First-principles data

formula, space group, functional, net magnetic moment μ [μB per atom]
MgCdBe2Te4, I-42m, r2SCAN, 0.00
tetragonal SnHgAg₂S₄, "I4̄2m, No. 121", r2SCAN, 0.00
Pb2AlPaO6, R3, r2SCAN, 0.00
monoclinic BaNaKO₂, "P2₁/m, No. 11", r²SCAN+rVV10, 0.00
rhombohedral TcNbBaO₇, "R3̄, No. 148", r2SCAN, 0.00
orthorhombic Sn₃CuCo₂Zr₃, "Imm2, No. 44", r2SCAN, 0.00
monoclinic AlCs₃O₃, "C2/m, No. 12", r2SCAN, 0.00
orthorhombic Au₅Li₃, "Cmmm, No. 65", r2SCAN, 0.00
W9FeAl, R3m, r2SCAN, 0.00
rhombohedral Al₁₅Lu₁₇O₄₈, "R3̄, No. 148", r2SCAN, 0.00
orthorhombic Ir₂Mn₃Sb₃, "Imm2, No. 44", r2SCAN, 1.42
rhombohedral Ti₄AcLa₃O₁₄, "R3̄m, No. 166", r²SCAN+U, 0.00